* (010) ordered W0.75Mo0.25Si2 surface (space group Immm, no. 71), 3.9 Å thick: DFT (PBEsol) specific surface energy 2.68 J m⁻²
* Zr2TiN3 (space group P-3m1), (10-10) surface, 8.2 Å film: PET-MAD-S 1.6 (machine-learned potential) specific surface energy 2.70 J m⁻²
* (110) zinc blende aluminum antimonide surface, 10.9 Å thick: r2SCAN meta-GGA (remark: doubtful: it includes the strain energy of another functional's geometry) specific surface energy 0.66 J m⁻²
* (11-20) α-nickel(II) sulfide surface, 3.4 Å thick: PET-OMat-S (machine-learned potential) specific surface energy 0.14 J m⁻²